At the PBE+D3(BJ) level, MgZnSi₂N₄ (P2₁) (-4.5% uniaxial strain along [001]) shows an electron effective mass of 0.35 m0.